Computed values

compound; case; theory; remark; log₁₀ of the rate coefficient in cm³ molecule⁻¹ s⁻¹ at 100 °C in the high-pressure limit; log₁₀ of the rate coefficient in cm³ molecule⁻¹ s⁻¹ at 200 °C in the high-pressure limit; log₁₀ of the rate coefficient in cm³ molecule⁻¹ s⁻¹ at 300 °C in the high-pressure limit; log₁₀ of the rate coefficient in cm³ molecule⁻¹ s⁻¹ at 400 °C in the high-pressure limit
vapor-phase protonolysis of Al(N(CH3)2)3 with CH3SH, yielding Al(N(CH3)2)2(CH3S) + HN(CH3)2; -; transition-state theory with Eckart tunneling on ωB97M-V//ωB97X-D3(BJ); "this method missed its lab check on rates; overstated, as the saddle lies below the reactants"; -13.0; -13.3; -13.4; -13.5
gas-phase protolysis TaH2Cp2F + HF → TaHCp2F2 + H2; -; transition-state theory with Eckart tunneling on ωB97M-V//ωB97X-D3(BJ); this method missed its lab check on rates; -20.5; -19.0; -17.9; -17.2
gas-phase protolysis Rh(cod)Cp + HBr → Rh(cod)Br + CpH; cod: 1,5-cyclooctadiene; transition-state theory with Eckart tunneling on PW6B95-D3(BJ)//ωB97X-D3(BJ); the same calculation in ωB97M-V missed its lab check on rates; -21.7; -20.0; -18.9; -18.2
gas-phase formation of Sn(HCOO)(CH3)3 and CH4 from Sn(CH3)4 and HCOOH by protonolysis; -; transition-state theory with Eckart tunneling on ωB97M-V//ωB97X-D3(BJ); this method missed its lab check on rates; -28.3; -25.4; -23.4; -21.9